First-principles data

formula, symmetry, case, theory, result, lab value
AlInN3Sc, #44, -1.5% uniaxial strain along [100], PBE, unit-cell edge length a 3.080 Å; unit-cell edge length b 4.559 Å; length of lattice vector c 9.403 Å; density 5.753 g cm⁻³; mean distance to the closest neighbouring atom 2.124 Å; shortest Sc–neighbor distance in the first coordination shell 2.140 Å, -
Pb4SSe2Te, C2/m, -, PBEsol, unit-cell edge length a 14.39 Å; unit-cell edge length b 4.333 Å; length of lattice vector c 7.481 Å; density 8.287 g cm⁻³; mean distance to the closest neighbouring atom 3.026 Å; β (conventional cell) 99.84 degrees, -
27R-silicon carbide, -, -1.6% uniaxial strain along [11-20], PBEsol, unit-cell edge length a 3.074 Å; length of lattice vector c 68.07 Å; density 3.260 g cm⁻³; mean distance to the closest neighbouring atom 1.872 Å; shortest C–neighbor distance in the first coordination shell 1.871 Å; longest C–neighbour distance in the first coordination sphere 1.892 Å, "unstrained SiC (27R, R3m): a = 3.08, c = 68 Å, density = 3.21 g/cm³"
S2YZr, #166, -, PBE, unit-cell edge length a 3.806 Å; length of lattice vector c 18.54 Å; density 5.233 g cm⁻³; mean distance to the closest neighbouring atom 2.667 Å; shortest Y–neighbor distance in the first coordination shell 2.726 Å; longest Y–neighbour distance in the first coordination sphere 2.726 Å, -